First-principles data

scandium monoantimonide (ScSb) in Pm-3m / DFT-r2SCAN / mean Bader charge on scandium atoms 1.48 e / mean Bader charge on antimony atoms -1.48 e
PuBr3Cl in Imma / r2SCAN+rVV10 / mean Bader charge on plutonium atoms 2.09 e / mean Bader charge on bromine atoms -0.49 e / mean Bader charge on chlorine atoms -0.62 e
BaPd3As in P4/nmm / DFT-r2SCAN / mean Bader charge on barium atoms 1.32 e / mean Bader charge on palladium atoms -0.33 e / mean Bader charge on arsenic atoms -0.32 e
FrOCN in Ima2 / DFT-r2SCAN / mean Bader charge on francium atoms 0.91 e / mean Bader charge on carbon atoms 1.92 e / mean Bader charge on oxygen atoms -1.32 e / mean Bader charge on nitrogen atoms -1.51 e
Ca2Rh4PdSb3 in P-4m2 / DFT-r2SCAN / mean Bader charge on calcium atoms 1.44 e / mean Bader charge on rhodium atoms -0.71 e / mean Bader charge on palladium atoms -0.39 e / mean Bader charge on antimony atoms 0.11 e
KFeHfS3 in P21/m / DFT-r2SCAN / mean Bader charge on potassium atoms 0.83 e / mean Bader charge on iron atoms 0.67 e / mean Bader charge on hafnium atoms 2.11 e / mean Bader charge on sulfur atoms -1.21 e
kaolinite Al2Si2O5(OH)4 / r2SCAN+rVV10 / mean Bader charge on aluminum atoms 2.60 e / mean Bader charge on hydrogen atoms 0.61 e / mean Bader charge on silicon atoms 3.34 e / mean Bader charge on oxygen atoms -1.59 e
Sr2IrZn2 in C2/m / DFT-r2SCAN / mean Bader charge on strontium atoms 1.32 e / mean Bader charge on iridium atoms -1.66 e / mean Bader charge on zinc atoms -0.49 e
TaMoZn4 in F-43m / DFT-r2SCAN / mean Bader charge on tantalum atoms 0.88 e / mean Bader charge on molybdenum atoms 0.06 e / mean Bader charge on zinc atoms -0.23 e
Ba2InSnO6 in Fm-3m / DFT-r2SCAN / mean Bader charge on barium atoms 1.59 e / mean Bader charge on indium atoms 2.01 e / mean Bader charge on tin atoms 2.57 e / mean Bader charge on oxygen atoms -1.29 e
Hf2PtAl3 in P63/mmc / DFT-r2SCAN / mean Bader charge on hafnium atoms 1.14 e / mean Bader charge on platinum atoms -3.91 e / mean Bader charge on aluminum atoms 0.55 e
Ru2FeSi in P4/mmm / DFT-r2SCAN / mean Bader charge on ruthenium atoms -0.69 e / mean Bader charge on iron atoms 0.61 e / mean Bader charge on silicon atoms 0.77 e
HfCuZn4 in P4/mmm / DFT-r2SCAN / mean Bader charge on hafnium atoms 0.94 e / mean Bader charge on copper atoms -0.20 e / mean Bader charge on zinc atoms -0.19 e
CsK4CuSb2 in R-3m / r2SCAN+rVV10 / mean Bader charge on cesium atoms 0.63 e / mean Bader charge on potassium atoms 0.73 e / mean Bader charge on copper atoms -0.41 e / mean Bader charge on antimony atoms -1.58 e
Li6WAs4 in P63mc / DFT-r2SCAN / mean Bader charge on lithium atoms 0.88 e / mean Bader charge on tungsten atoms 0.76 e / mean Bader charge on arsenic atoms -1.50 e
Sc5Sn4 in P63/mcm / DFT-r2SCAN / mean Bader charge on scandium atoms 1.39 e / mean Bader charge on tin atoms -1.73 e
Ruddlesden-Popper bilayer calcium ruthenate / DFT-r2SCAN / mean Bader charge on calcium atoms 1.59 e / mean Bader charge on ruthenium atoms 1.82 e / mean Bader charge on oxygen atoms -1.20 e
Ru4O3F9 in P1 / DFT-r2SCAN / mean Bader charge on ruthenium atoms 1.98 e / mean Bader charge on oxygen atoms -0.75 e / mean Bader charge on fluorine atoms -0.63 e
L10 MgIn / DFT-r2SCAN / mean Bader charge on magnesium atoms 1.42 e / mean Bader charge on indium atoms -1.42 e
orthorhombic molybdenum monoboride / DFT-r2SCAN / mean Bader charge on molybdenum atoms 0.75 e / mean Bader charge on boron atoms -0.75 e
MgMnPt2 in Cmmm / DFT-r2SCAN / mean Bader charge on magnesium atoms 1.63 e / mean Bader charge on manganese atoms 0.94 e / mean Bader charge on platinum atoms -1.28 e
Rb2AgVSe4 in Fddd / r2SCAN+rVV10 / mean Bader charge on rubidium atoms 0.82 e / mean Bader charge on silver atoms 0.24 e / mean Bader charge on vanadium atoms 1.42 e / mean Bader charge on selenium atoms -0.82 e
W2CrMn3 in R-3m / DFT-r2SCAN / mean Bader charge on tungsten atoms 0.06 e / mean Bader charge on chromium atoms 0.22 e / mean Bader charge on manganese atoms -0.11 e
Sc2Pt9Ag in P4/mmm / DFT-r2SCAN / mean Bader charge on scandium atoms 1.72 e / mean Bader charge on platinum atoms -0.42 e / mean Bader charge on silver atoms 0.31 e
2H-tungsten(IV) sulfide in P63/mmc / r2SCAN+rVV10 / mean Bader charge on tungsten atoms 1.45 e / mean Bader charge on sulfur atoms -0.73 e
Li4GaAl3O8 in R-3m / DFT-r2SCAN / mean Bader charge on lithium atoms 0.90 e / mean Bader charge on gallium atoms 1.97 e / mean Bader charge on aluminum atoms 2.58 e / mean Bader charge on oxygen atoms -1.66 e
Ta3V8Sn in P3m1 / DFT-r2SCAN / mean Bader charge on tantalum atoms 0.24 e / mean Bader charge on vanadium atoms -0.01 e / mean Bader charge on tin atoms -0.65 e
NbRuSi in Ima2 / DFT-r2SCAN / mean Bader charge on niobium atoms 1.24 e / mean Bader charge on ruthenium atoms -0.85 e / mean Bader charge on silicon atoms -0.39 e
tin ditelluride (SnTe2) in Ibam / r2SCAN+rVV10 / mean Bader charge on tin atoms 0.81 e / mean Bader charge on tellurium atoms -0.41 e
Ba3Sr3In2Ga in P-62m / DFT-r2SCAN / mean Bader charge on barium atoms 0.90 e / mean Bader charge on strontium atoms 1.22 e / mean Bader charge on indium atoms -2.13 e / mean Bader charge on gallium atoms -2.12 e
Cu2TaS4 in P-42m / r2SCAN+rVV10 / mean Bader charge on copper atoms 0.55 e / mean Bader charge on tantalum atoms 1.97 e / mean Bader charge on sulfur atoms -0.77 e
Ti6Rh5Ge in Immm / DFT-r2SCAN / mean Bader charge on titanium atoms 1.34 e / mean Bader charge on rhodium atoms -1.41 e / mean Bader charge on germanium atoms -1.00 e